Simulation summary

| Compound | Case | Theory | Mean length of the stretching bonds [Å] |
|---|---|---|---|
| α-cristobalite SiO2(101) with 4.9 single silanols per nm² | band of the O-H stretch of weakly hydrogen-bonded OH bonded to Si (the lower in wavenumber of 2 such; one mode per cell) at the reacting site before the step O-HfBr3* + H → O-HfBr2* + HBr (earlier: HfBr4 binds at O-H and loses Br as HBr), 1.6 nm² cell | rev-vdW-DF2 | 0.981 |